Calculated properties

At the r2SCAN on r2SCAN+rVV10 geometries level, a surface Ta atom (bonded to 10 Ta, and to 2 C of the adsorbate; level with the adsorbate-free surface's top heavy atom; one of 2 alike) beside intact adsorbed hexafluoroacetylacetone (enol) on adsorbate-free Ta(110) (0.81 nm⁻² coverage) shows a Bader charge on Ta in the ground state of 0.38 e, a Ta Bader charge (core-hole state, incl. hole charge) of -0.38 e and a peak-to-peak variation of the initial-state tantalum 4f7/2 shift among like atoms of 0.14 eV. According to r2SCAN on HSE06 geometries, the (Al_Zr–Sc_Hf) defect complex in HfZrO4 (Pc) (polar orthorhombic phase, Hf and Zr in alternate (001) planes, charge -1, spin 1/2, about C1 symmetry, nucleus: Sc with 7 O at 2.04 to 2.41 Å, part of the defect, 2.41 Å from the atom with the most spin) (remark: not checked against measurements; this charge is never the stable one) has a ⁴⁵Sc quadrupolar coupling constant C_Q of -27.9 MHz. At the r2SCAN meta-GGA level, Ti2AlN (P63/mmc) (MAX-phase structure, in shear on (10-10) along [-12-10], other stresses relaxed) shows a relative change in shear-plane spacing at 1.4% shear strain of 0.0 %, a relative change in shear-plane spacing at 3.5% shear strain of 0.1 %, a relative change in shear-plane spacing at 7% shear strain of 0.4 %, a relative change in shear-plane spacing at 10.5% shear strain of 0.9 %, a relative change in shear-plane spacing at 14% shear strain of 1.6 % and a relative change in shear-plane spacing at 17.5% shear strain of 2.3 %. According to HSE06 hybrid DFT, the (C_O–Ti_Hf) defect complex in orthorhombic HfO2 (Pca21) (charge -1, spin 1/2, on the O site with 3 Hf at a mean 2.10 Å, about C1 symmetry, nucleus: Ti with 1 C at 1.89 Å and 6 O at 2.07 to 2.38 Å, part of the defect, 1.89 Å from the atom with the most spin) (remark: transition-metal guests' couplings missed their lab check; this charge is never the stable one; much of the isotropic part may be the PAW potential's error; the electron may be partly the host's own; the orbital term is left out, and may be large) has a smallest-magnitude principal value of the ⁴⁷Ti hyperfine tensor of 0.13 MHz, a ⁴⁷Ti hyperfine matrix eigenvalue with the second-largest absolute value of -0.96 MHz, a largest-magnitude principal value of the ⁴⁷Ti hyperfine tensor of 6.66 MHz and a core-polarization contribution to the ⁴⁷Ti isotropic hyperfine coupling of 4.43 MHz. According to r2SCAN on r2SCAN+rVV10 geometries, intact adsorbed EtSH on Al2O3 (amorphous, bare surface) (0.90 nm⁻² coverage) (remark: one small patch, and a learned potential made the glass; at best metastable, as a reacted form is lower) has an adsorbate-induced vacuum level shift relative to the adsorbate-free surface of -0.92 eV. At the HSE06 (partly with r2SCAN force constants) + T-matrix and Boltzmann transport level, I on C's site in C (Fd-3m) (charge +2, 1 unpaired electron, no free-carrier scattering, 1e20 defects/cm³, 300 K, relaxation-time approximation) (remark: the same calculation in r2SCAN missed its lab check on dopants that give free carriers; leaves out scattering by the defect's spin or reorientation; from a small supercell, whose images affect the defect strongly) shows a phonon frequency at 50% cumulative lattice thermal conductivity of 13 THz and a mean free path below which phonons carry 50% of the heat of 81 nm. According to rev-vdW-DF2//r2SCAN+rVV10, the etch step (*N)SiF3 + CH3F(g) → *N(CH3) + SiF4(g) (CH3F breaking the last Si-N back bond; once the site has reacted with 2 HF) on a-Si3N4 with coverages of 4.3 nm⁻² for F and 4.3 nm⁻² for NH (Si site with initial Si-F bond lengths of 1.57, 1.58 and 1.58 Å and Si-N of 1.67 Å, cleavage of the 1.67 Å bond, 1.16 nm² surface cell) (remark: r2SCAN+rVV10 missed its lab check on barriers; its edge-sharing tetrahedra may be unusually reactive; one patch of a glass that a learned potential made; one site of one small amorphous model; the surface is metastable, as it has a lower form) has an E(TS) − E(adsorbed reactants) of 2.58 eV, an E_TS (relative to separated reactants) of 2.17 eV and a transition-state energy relative to the adsorbed products of 3.11 eV. According to rev-vdW-DF2, substitutional Hf replacing one Si atom in the outermost plane of the Si-terminated hexagonal MoSi2(10-11) surface (remark: this method missed its lab check on pure metals) has a Hf-for-Si substitution energy vs. solid hafnium and silicon of -0.02 eV and a segregation energy ΔE_seg referenced to a like site 4.5 Å beneath the surface (negative values favour this site) of -1.36 eV. According to r2SCAN meta-GGA, a Si_Mg center in MgAl2O4 spinel has a N_unpaired (q = +2) of 0.0, a N_unpaired (q = +1) of 1 and a N_unpaired (q = 0) of 0.0. At the r2SCAN+rVV10 level, a C atom (in CH3O3S, which has no bond to the surface; bonded to 3 H and S) of reacted MeSO3H (split into CH3O3S (with no bond to the surface) and H (on N)) on NH-terminated TiN(111) (1 ML of NH on the sites of the next N layer) (1.08 nm⁻² coverage) (remark: an idealized termination; other products may be lower) shows an internuclear distance of the carbon-hydrogen bond of 1.09 Å, an internuclear distance of the carbon-sulfur bond of 1.77 Å and a z coordinate relative to the highest non-hydrogen atom of the slab without adsorbate of 4.8 Å. At the r2SCAN meta-GGA level, a Fe_i center in cubic InAl3As4 (P-43m) (alloy with an ordered atomic arrangement) (remark: a lower state may be missing) shows a N_unpaired (q = +2) of 4, a N_unpaired (q = +1) of 3, a N_unpaired (q = 0) of 2, a Fe site-projected magnetic moment inside the PAW augmentation sphere, defect charge +2 of 3.16 μB, a Fe site-projected magnetic moment inside the PAW augmentation sphere, defect charge +1 of 2.70 μB and a Fe site-projected magnetic moment inside the PAW augmentation sphere, defect charge 0 of 2.17 μB. At the r2SCAN meta-GGA level, the (Mo_In–O_i) defect complex in bixbyite In2O3 (charge +1, C1 symmetry, local vibrational mode: the 6th highest of 6, mostly of atoms other than the defect's O, in a phonon gap) shows a fraction of the mode's kinetic energy on one In atom 2.21 Å from the defect O atom of 0.04 and a modal KE fraction (O neighbor, 2.40 Å from defect O) of 0.02. At the r2SCAN meta-GGA level, an In atom (with a share of the trapped electrons; neighbours O at 2.21, 2.25, 2.25 and 2.35 Å; nearest metal In at 2.86 Å; 1.75 Å from the defect) at an O vacancy (charge 0; the missing O was bonded to 2 In and 1 Zn; nearest metals In at 1.8 Å, Zn at 2.0 Å, In at 2.1 Å, In at 3.5 Å and Ga at 3.5 Å) in amorphous indium gallium zinc oxide with an atomic ratio of In:Ga:Zn = 4:2:3 (remark: such values missed their lab check, which had only other elements; a learned potential made the glass; the sign means little, as η is near 1) shows a ¹¹⁵In quadrupolar coupling constant C_Q of -193 MHz and a quadrupolar asymmetry parameter η_Q of 0.98. According to a mean-field microkinetic model on r2SCAN+rVV10//rev-vdW-DF2 (worse than guessing on published processes), the thermal ALD cycle Ru3(CO)12 / purge / CH3CH2OH / purge for Ru on Ru(0001) (doses: 10 Pa for 2 s then 100 Pa for 10 s, with 5 s purges) (remark: this model missed its lab check; the model has no sink for the precursor's carbon, so any that stays limits growth; unlimited, CVD-like growth from an endless supply of gas, with solid C favoured; not yet steady) has a net Ru deposition per ALD cycle at 200 °C of 1.1 atoms/nm². At the r2SCAN+rVV10 level, the reaction O-Y(MeCp)2* + O3 → O-Y(MeCp)(MeCpO3)* (oxidant's insertion; following O-H* + Y(MeCp)3 → O-Y(MeCp)2* + MeCpH; the grafted Y is bonded to one O and one OH of the surface) on low-cristobalite SiO2(101) with 4.9 single silanol groups per square nanometre (surface supercell of 1.63 nm²) shows a transition-state Bader charge of the reacting Y atom of 2.07 e. At the r2SCAN meta-GGA level, an O vacancy with added H and F near the interface of amorphous Al2O3 on β-Ga2O3(-201) (1.1 Å deep, β-Ga2O3 side of interface 1) (remark: one site in one model; shallow levels aren't counted; its depth differs with its charge) shows a stable charge across the gap of β-Ga2O3 of 2 e. According to DFT (PBEsol), randomly placed Pt atoms on Ir sites in Ir (Fm-3m) (5.8 per 100 lattice sites) has a smallest nearest-neighbour separation between platinum atoms of 2.73 Å, a smallest separation between any platinum atom and its nearest iridium neighbour of 2.70 Å and a smallest nearest-neighbour separation between iridium atoms of 2.66 Å. At the PW6B95-D3(BJ)//ωB97X-D3(BJ) level, the gas-phase oxygen transfer Ir(hfac)(CO)2 + N2O → IrO(hfac)(CO)2 + N2 (hfac: hexafluoroacetylacetonate) (remark: the same calculation in ωB97M-V missed its lab check on activation energies; a far lower saddle may exist) shows a H(TS) − ΣH(isolated starting reactants) at 298 K for step 2 of 2 on the singlet path of 186.1 kJ/mol. At the DD-r2SCAN level, the (Mg_Al–H_i) defect complex in rhombohedral perovskite LaAlO3 (most stable configuration of each charge state) (remark: rough, as the host's stress is far from linear; not checked against measurements) shows a minimum principal component of the elastic dipole tensor for q = 0 (positive = expansive) of 6.6 eV, an intermediate principal elastic dipole component, charge 0 (sign convention: positive = expansive) of 12.6 eV and a maximum eigenvalue of the elastic dipole tensor P_ij for q = 0 (positive = expansive) of 19.2 eV. According to r2SCAN+rVV10, one triplet O2 molecule in amorphous MgSiO3 (at one cell's bottleneck, in a ring of 3 Mg, 2 Si and 5 O atoms, centred 1.54 Å from the nearest atom of the undisturbed glass, closest contact O to Mg 1.97 Å) (remark: not checked against measurements; a learned potential made the glass; bonds of the glass change; the search can miss sites where the gas takes an electron or reacts; the gas is partly an ion, which semilocal DFT favours; a lower path may be missing) has a permeation barrier (highest point on the lowest-barrier path through the glass, relative to the free gas) of 2.97 eV, a migration energy E_m (deepest site to the peak of the lowest-barrier path across the glass) of 2.98 eV and a zero-point energy (ZPE) correction to the energy barrier for permeation of 0.07 eV. At the rev-vdW-DF2 level, the band of the Ge-H stretch of GeH bonded to three Ge (5 modes per cell) at the reacting site before the step Ge-H* + SiMe3(NMe2) → Ge-SiMe3* + HNMe2 on Ge(111), with one H on each top Ge atom (1.2 nm² cell) (remark: not checked against measurements) shows an infrared intensity per cell for polarization perpendicular to the surface of 120 km/mol. At the r2SCAN + T-matrix and Boltzmann transport level, a Si_i center in c-BN (q = +2, defect density 1×10²⁰ cm⁻³, without phonon-carrier scattering) (remark: this method missed its lab check on dopants that give free carriers; the defect's scattering is probably a little low) shows a lattice contribution to the thermal conductivity at 200 K of 300 W/m-K, a lattice contribution to the thermal conductivity at 400 K of 204 W/m-K and a lattice contribution to the thermal conductivity at 600 K of 186 W/m-K. At the rev-vdW-DF2 level, an ordered monolayer of the sulfonic acid C18H38O3S (R-SO3H → RSO3* + ½ H2, R = octadecyl) on bare NiAl(110) (4.33 molecules per nm², 1 per cell) (remark: not checked against measurements) shows an average reaction energy per adsorbate (uncoated surface and gas as reference, negative = favourable) of -3.28 eV, a reaction energy per unit area relative to the uncoated surface and gas-phase molecules (negative = favorable) of -14.2 eV/nm² and a bare-surface work function Φ_0 of 4.96 eV. According to optB88-vdW//rev-vdW-DF2, the reaction CH3CH2I* → C2H5* + I* on Rh(111) precovered with 1.3 hfac per nm² (1.57 nm² cell, hfac: hexafluoroacetylacetonate) (remark: not checked against measurements) has a reaction energy for separately adsorbed reactants and products of -1.20 eV.